Simulation summary

Q: What does r²SCAN give for B6 Ba7 O18 Ti1 (space group R-3, #148)?
A: The EFG Vzz (Ti) is 0.38 ×10²¹ V/m², the (Vxx − Vyy)/Vzz at the Ti site is 0.00, the absolute value of the nuclear quadrupole coupling constant of titanium is 2.26 MHz, the highest-frequency Ti NQR line is 0.485 MHz, the EFG Vzz (B) is 2.55 ×10²¹ V/m² and the (Vxx − Vyy)/Vzz at the B site is 0.39.